Calculated properties

[PBEsol] Sc7InN8 (space group Cmmm): bulk modulus K = 209 GPa
[LDA] rock-salt InSe (space group Fm-3m): calculated energy gap = 0.00 eV; vs experiment: InSe (rhombohedral, R3m): band gap = 1.32 eV (indirect)
[r2SCAN] Sr2ZnO2Br2 (space group C2/m), -1% biaxial strain in the (100) plane: V/N = 21.7 A^3/atom
[PBE0] Au2GeO3 (space group Cc): calculated lowest direct bandgap = 2.450 eV
[BEEF-vdW] MgAl2S4 (space group R-3m): E_form = -1.27 eV per atom
[PET-OMat-S (machine-learned potential)] Mg2Hg2ZnSe5 (space group R3m) (remark: without LO-TO splitting): highest Γ-point phonon frequency = 294 1/cm
[LDA] Rh2In3 (space group P-3m1), -0.8% uniaxial strain along [0001]: electronic density of states near the Fermi level (within about 0.2 eV) = 0.633 states/eV per atom, total energy per atom referenced to zero strain = 0.788 meV/atom, uniaxial stress σ (positive in tension) = -1.780 GPa
[r²SCAN+SOC] Ta4W (space group R-3m), -4.5% uniaxial strain along [11-20]: electronic density of states near the Fermi level (within about 0.2 eV) = 1.018 states/eV per atom, total energy per atom referenced to zero strain = 21.71 meV/atom, uniaxial stress σ (positive in tension) = -8.664 GPa
[HSE06] Ba2LaS3 (space group P-3m1): E_form = -2.30 eV per atom
[HSE12] Cr3Ga (space group Fm-3m): min. optical phonon freq. at Γ (imag. as negative) = 163.4 1/cm
[HSE06] Cs2BaSn2Te4 (space group C2/m) (remark: without LO-TO splitting): highest Γ-point phonon frequency = 162 1/cm
[r2SCAN] BaPt3 (space group R-3m), -4.5% uniaxial strain along [11-20]: V/N = 23.9 A^3/atom
[MACE-MPA-0 (machine-learned potential)] Rh3CuAl2 (space group P4/mmm): min. optical phonon freq. at Γ (imag. as negative) = 109.6 1/cm
[HSE06] LiCaZnF6 (space group P312), on the lattice of LiSrZnF6 (remark: doubtful: a missing or small moment may come from starting with too little spin, or none): calculated energy gap = 0.00 eV
[PBEsol] Cs2SnZn2Te4 (space group C2/m): min. optical phonon freq. at Γ (imag. as negative) = 39.26 1/cm
[HSE06] Mn2InAl (space group P4/mmm) (remark: doubtful): E_form = -0.04 eV per atom
[HSE06] MgCd2SeSTe (space group Cm), +3% biaxial strain in the (001) plane, other dimensions held: min. optical phonon freq. at Γ (imag. as negative) = 52.50 1/cm
[MN15] KInO2 (space group P63/mmc): calculated energy gap = 5.27 eV
[PBEsol] GaNbO4 (space group F-43m): min. optical phonon freq. at Γ (imag. as negative) = 24.90 1/cm, orientationally averaged electronic relative permittivity ε_r,∞ = 2.443, direction-averaged n(0) = 1.563, Δn (n_e − n_o) = 0.000
[optB86b-vdW] WV2 (space group Fd-3m): V/N = 14.0 A^3/atom
[r2SCAN] CaAgRhH6 (space group F-43m): m_e* = 0.56 m_e
[HSEsol+SOC] Co2AlGe2 (space group P-3m1), +2% biaxial strain in the (0001) plane, other dimensions held: electronic density of states near the Fermi level (within about 0.2 eV) = 0.260 states/eV per atom, total energy per atom referenced to zero strain = 9.903 meV/atom, mean in-plane stress σ_∥ (positive = tensile) = 5.785 GPa
[r²SCAN+rVV10] Ag2C (space group Fm-3m): calculated energy gap = 0.00 eV
[rVV10] VS2 (space group R-3m), -0.8% biaxial strain in the (0001) plane: V/N = 17.7 A^3/atom
[HSE06] SrMgAgSn2 (space group I-4m2), -3% uniaxial strain along [001] (remark: doubtful): total energy per atom referenced to zero strain = 6.727 meV/atom
[MACE-MPA-0 (machine-learned potential)] Rh2O3(II)-type Ga2O3, +1% biaxial strain in the (010) plane (remark: without LO-TO splitting): highest Γ-point phonon frequency = 663 1/cm; vs experiment: unstrained Ga2O3 (β, C2/m): highest zone-centre phonon = 763 cm⁻¹ (298 K, Ag(10), highest Raman-active mode)
[PET-OMat-S (machine-learned potential)] SrLaPt2Ge6 (space group Amm2) (remark: without LO-TO splitting): highest Γ-point phonon frequency = 241 1/cm
[PBEsol] Y2HfIn2 (space group Immm): intrinsic resistivity at 300 K = 60.4 uOhm cm
[r2SCAN] Ca6Mg2C (space group Fm-3m): E_form = -0.03 eV per atom
[r2SCAN] KSnAlF6 (space group P1): V/N = 14.3 A^3/atom
[HSE06] Ga5AlP2As4 (space group R3): E_form = -0.50 eV per atom
[HSE06+BSE] LaY2LuO6 (space group P3m1) (remark: doubtful): electron–hole binding energy of the lowest direct excitonic state = 0.544 eV, refractive index at λ = 589 nm from the Bethe–Salpeter equation = 2.148